Simulation summary

Crystal, System, Functional, Remark, Electronic energy of the singlet relative to the triplet [eV]
gaseous CoH(CO)2, name: dicarbonylhydridocobalt, ωB97M-V//ωB97X-D3(BJ), "the singlet is spin-contaminated, so the true gap may differ much", 0.44
gaseous NiCl2(SMe2), name: dichloro(dimethyl sulfide)nickel, B2GP-PLYP-D3(BJ)//ωB97X-D3(BJ), "the singlet is spin-contaminated, so the true gap may differ much", 0.55
gaseous Se(OEt)⁺, "triplet, cation of: ethoxoselenium", B2GP-PLYP-D3(BJ)//ωB97X-D3(BJ), "the singlet is spin-contaminated, so the true gap is probably about twice this", 0.29
gaseous MoOBr⁺, "triplet, cation of: bromooxomolybdenum", ωB97M-V//ωB97X-D3(BJ), "the singlet is spin-contaminated, so the true gap is probably about twice this", 0.33
gaseous FeI(CO)3⁻, "triplet, anion of: tricarbonyliodoiron", B2GP-PLYP-D3(BJ)//ωB97X-D3(BJ), "the singlet is spin-contaminated, so the true gap is probably about twice this; a ground state's spin is unsure; spin-contaminated", -0.92
gaseous Ta(SH), name: (sulfanyl)tantalum, ωB97M-V//ωB97X-D3(BJ), "the singlet is spin-contaminated, so the true gap is probably about twice this; a ground state's spin is unsure", 0.31
gaseous TiHF, name: fluorohydridotitanium, r2SCAN-D4//ωB97X-D3(BJ), "the singlet is spin-contaminated, so the true gap is probably about twice this", 0.41
gaseous RhF(OH)⁺, "triplet, cation of: fluoro(hydroxo)rhodium", B2GP-PLYP-D3(BJ)//ωB97X-D3(BJ), "the singlet is spin-contaminated, so the true gap is probably about twice this", 0.31
gaseous Mo(O)MeCl, name: chloro(methyl)oxomolybdenum, ωB97M-V//ωB97X-D3(BJ), "the singlet is spin-contaminated, so the true gap is probably about twice this", 0.31
gaseous MoF3⁺, "triplet, cation of: molybdenum trifluoride", B2GP-PLYP-D3(BJ)//ωB97X-D3(BJ), "the singlet is spin-contaminated, so the true gap is probably about twice this", 0.33
gaseous Pt(acac)⁻, "triplet, anion of: (acetylacetonato)platinum", PBE0-D3(BJ)//ωB97X-D3(BJ), "the singlet is spin-contaminated, so the true gap may differ much", 0.21
gaseous Zr(MeCp)Me, name: methyl(methylcyclopentadienyl)zirconium, B2GP-PLYP-D3(BJ)//ωB97X-D3(BJ), "the singlet is spin-contaminated, so the true gap is probably about twice this", 0.13